Computed values

Na on Mg's site in MgO in Fm-3m (charge -1) was studied in hybrid DFT (HSE06), where its distance from Na to O (the 6 nearest O) equals 2.21 Å and its stretching force constant between Na and O (the 6 nearest O) equals 2.6 eV/Å².
Na on Ga's site in ZnInGaO4 in R3m (ordered model, charge -2) was studied in DFT (r2SCAN), where its distance from Na to O (the 3 nearest O) equals 2.15 Å, its stretching force constant between Na and O (the 3 nearest O) equals 4.0 eV/Å², its distance from Na to O (the 4th nearest O) equals 2.17 Å, its stretching force constant between Na and O (the 4th nearest O) equals 3.5 eV/Å², its distance from Na to O (the 5th nearest O) equals 2.29 Å and its stretching force constant between Na and O (the 5th nearest O) equals 1.7 eV/Å².
Within hybrid DFT (HSE06), a Na dopant on an Al site in α-aluminum(III) oxide (in the q = -2 charge state) is found to have a distance from Na to O (the 3 nearest O) of 2.02 Å, a stretching force constant between Na and O (the 3 nearest O) of 7.6 eV/Å², a distance from Na to O (the 4th to 6th nearest O) of 2.21 Å and a stretching force constant between Na and O (the 4th to 6th nearest O) of 2.3 eV/Å².